First-principles data

We ran PBEsol on V2HfC2 [R-3m] and found that its mean density of states in a window of roughly ±0.2 eV centred on E_F is 0.428 states/eV per atom.
When AlGa2InAs4 [C2/m] is calculated with r2SCAN+SOC, the mean density of states in a window of roughly ±0.2 eV centred on E_F is 0.350 states/eV per atom.
When Zn2Si [Fm-3m] (biaxial ε_∥ = +1%, (001) plane) is calculated with r2SCAN, the mean density of states in a window of roughly ±0.2 eV centred on E_F is 0.192 states/eV per atom, the average v_F is 10.14 10⁵ m/s, the strain energy is 0.916 meV atom⁻¹ and the average in-plane stress (σ_xx + σ_yy)/2 (tensile > 0) is 0.922 GPa.
When RuY [P6_3/mmc] is calculated with HSE03, the mean density of states in a window of roughly ±0.2 eV centred on E_F is 0.372 states/eV per atom and the average v_F is 7.199 10⁵ m/s.
When Mo4TiNb3 [P4/mmm] is calculated with PBEsol, the mean density of states in a window of roughly ±0.2 eV centred on E_F is 0.896 states/eV per atom.
When ZrVCN [P4/nmm] (using the VTiCN cell parameters) is calculated with vdW-DF-C09, the mean density of states in a window of roughly ±0.2 eV centred on E_F is 0.456 states/eV per atom.
We ran LAK on V2W [Fd-3m] and found that its mean density of states in a window of roughly ±0.2 eV centred on E_F is 0.473 states/eV per atom.
When A15 niobium-tin [Pm-3n] (-1% uniaxial strain parallel to [111]) is calculated with HSE06, the mean density of states in a window of roughly ±0.2 eV centred on E_F is 1.110 states/eV per atom, the strain energy is -2.882 meV atom⁻¹ and the σ (uniaxial, tension positive) is 1.379 GPa.